DFT results

Crystal & Symmetry & System & Theory & Remark & Result \\
\hline
Al2LuLaO6 & I-42m & (001) in-plane biaxial strain of +3%, no out-of-plane cell relaxation & r²SCAN & - & average nearest-neighbor distance ⟨dNN⟩ 2.019 angstrom; distance from lanthanum to the closest atom in its first coordination shell 2.498 angstrom; longest La–neighbour distance in the first coordination sphere 2.926 angstrom \\
NbZrBa2O6 & P4/mmm & - & SevenNet-l3i5 (machine-learned potential) & without LO-TO splitting & highest phonon wavenumber at q = 0 (without LO–TO splitting) 555 cm⁻¹ \\
GaY2N3 & Cm & - & PBEsol & - & density ρ 5.286 g/cm^3; average nearest-neighbor distance ⟨dNN⟩ 2.087 angstrom; cell length a 12.33 angstrom; b-axis length 3.590 angstrom; lattice parameter c 8.285 angstrom; β (conventional cell) 97.29 degrees \\
MoTe2 & - & sheet & LDA & - & calculated smallest direct gap 1.154 eV \\
TiNbN & Pmn21 & constrained to the HfTiN lattice & PBEsol & - & average DOS within approximately ±0.2 eV of the Fermi level 0.587 states/eV per atom \\
Hf2TaTiO8 & Pmm2 & - & LDA & - & cell volume per atom 10.2 Å^3/atom \\
AlBAs2 & R3m & - & LDA & without LO-TO splitting & highest phonon wavenumber at q = 0 (without LO–TO splitting) 639 cm⁻¹ \\
CaGe2SiS5 & Cm & - & rSCAN & - & calculated smallest direct gap 1.368 eV \\
Ge5Si & Imm2 & -0.5% biaxial strain in the (001) plane & SevenNet-0 (machine-learned potential) & - & lowest Γ-point phonon frequency excluding acoustic modes (imaginary reported as negative) 70.37 cm⁻¹ \\
SnCoCu2Se4 & Fmm2 & +3% strain along [001], no Poisson relaxation & PBEsol & - & average nearest-neighbor distance ⟨dNN⟩ 2.394 angstrom; distance from tin to the closest atom in its first coordination shell 2.653 angstrom; longest Sn–neighbour distance in the first coordination sphere 2.655 angstrom \\
PdCoOSe & R3m & - & PBEsol & - & average DOS within approximately ±0.2 eV of the Fermi level 0.715 states/eV per atom; Fermi velocity averaged over the Fermi surface 2.005 10⁵ m/s; Hill-averaged shear modulus GH 34.57 GPa; modulus of elasticity (Hill average) 95.97 GPa; single-crystal elastic constant C11 155.8 GPa; single-crystal elastic constant C12 101.3 GPa \\
MoPb2O5 & C2/m & - & LAK & - & CBM effective mass 1.11 m_0 \\
Ge5Si3 & P3m1 & at 2 GPa & PET-MAD-S 1.6 (machine-learned potential) & - & cell volume per atom 21.2 Å^3/atom \\
Ru2CaSrO6 & I-42m & +3% strain along [110], no Poisson relaxation & PET-OMat-S (machine-learned potential) & - & strain energy 8.148 meV per atom; σ_uniaxial (tensile > 0) 6.885 GPa \\
BaGeF4 & P4/nmm & - & LDA & doubtful: it includes the strain energy of another functional's geometry & ΔEf -3.19 eV/atom \\
Cu3PSe4 & Pmn21 & biaxially strained by -1% in the (100) plane & PET-OMAD-S (machine-learned potential) & - & strain energy 1.551 meV per atom; mean in-plane stress σ∥ (positive = tensile) -1.236 GPa \\